Calculated properties

formula	space group	case	method	remark	result	observed
Sr<sub>3</sub>InRhO<sub>6</sub>	R-3c, No. 167	Sn dopant on a Rh site (Sn<sub>Rh</sub>), 1 in 4	HSE06 hybrid DFT	doubtful: it includes the strain energy of another functional's geometry	ΔE<sub>sub</sub> 1.0 eV	-
HgBiAs	-	(11-20)-oriented slab, about 8 Å thick, with Zn for the outermost Hg	HSE06 hybrid DFT	-	EA 3.7 eV	-
rock-salt SrS	Fm-3m, No. 225	(0 0 1)-oriented surface, 12.0 Å film	r2SCAN meta-GGA	-	calculated E<sub>g</sub> (direct) 2.954 eV	bulk SrS (NaCl structure, Fm-3m): smallest direct gap = 4.83 eV (2 K, at X)
Mn<sub>4</sub>FePtNi<sub>4</sub>	P4/m, No. 83	(1 1 0)-oriented surface, 4.7 Å film	DFT (PBEsol)	-	work function 4.1 eV	-